initially bare Rh(111), after adsorbing 12.1 F per nm², reaction F(g) → F(surface), 0.75 nm² cell
functional: r²SCAN+rVV10
remark: this method missed its lab check; a rebuilt layer, which a real surface needn't reach; r2SCAN+rVV10's magnetism here may be an artefact
mean reaction energy (from zero up to this coverage): -3.45 eV

clean p(2×2)-reconstructed Si(100) surface with asymmetric (buckled) dimers after uptake of 5.1 I atoms/nm², reaction I(g) → I(surface), 1.18 nm² cell
functional: r²SCAN+rVV10
remark: this method missed its lab check on metals
mean reaction energy (from zero up to this coverage): -3.03 eV